Formula & Symmetry & Theory & Result & lab value \\
\hline
La₂(N₃)NF₂ & C2/m & r²SCANh & theoretical minimum direct band gap 3.01 eV; theoretical energy gap including spin-orbit interaction 3.01 eV; mass per unit volume 4.61 g/cm^3; ΔE vs. competing phases 164 meV atom⁻¹ & - \\
Mg₅Zn₂Se₇ & P3m1 & G0W0@r²SCAN & theoretical G0W0 band gap to which the spectrum is shifted 1.56 eV; theoretical G₀W₀ gap 1.56 eV & - \\
AgInTeSe & Pna2₁ & r²SCAN+rVV10 & ΔHf -0.40 eV atom⁻¹ & - \\
Sc27Os9C34 & Cm & r²SCAN+rVV10 & magnetic moment 0.00 μB per atom & - \\
CoNiBe₃ & I4mm & r2SCAN & mass per unit volume 5.70 g/cm^3; ΔE vs. competing phases 21 meV atom⁻¹; cohesive energy Ec 4.46 eV atom⁻¹; density of states at the Fermi energy 0.21 per eV per atom & - \\
galena (PbS) & Fm-3m & optB86b-vdW & mass per unit volume 7.52 g/cm^3; ΔE vs. competing phases -282 meV atom⁻¹ & density 7.57 g/cm³ (galena, 295.55 K, natural galena) \\
spinel CoFe₂S₄ & - & r2SCAN & G 40 GPa; E 98 GPa & - \\
C10H17 & P-1 & HSE06+D3 & theoretical energy gap 3.57 eV & - \\
ThIrSb & F-43m & r2SCAN & magnetic moment 0.00 μB per atom & - \\
Hf₃TaN₄ & Pm-3m & r2SCAN & rms Fermi velocity 10.38 10⁵ m/s; intraband plasma frequency for a-axis polarisation 9.08 eV; ħω_p,b 9.08 eV; Drude plasma frequency for E ∥ c 9.08 eV & - \\
CaMg₂Bi₂ & P-3m1 & r2SCAN & G 26 GPa; E 64 GPa & - \\
DyNi₄In & F-43m & r2SCAN & incompressibility 150 GPa & - \\
ScO & P6₃/mmc & PBEsol & incompressibility 189 GPa & - \\
Sn₅Ge & Ccce & HSE06 & theoretical minimum direct band gap 0.55 eV & - \\
RbAl3SiSb2 & Ama2 & HSE06 & theoretical minimum direct band gap 0.56 eV; theoretical energy gap including spin-orbit interaction 0.26 eV; mass per unit volume 3.52 g/cm^3; ΔE vs. competing phases 74 meV atom⁻¹ & - \\
CoPtO₃ & R-3 & r²SCAN+U & maximum local magnetic moment 2.55 μ_B; μ_0M_s 0.00 T; energy by which FM order is favored over the best competing order -4.6 meV per magnetic atom & - \\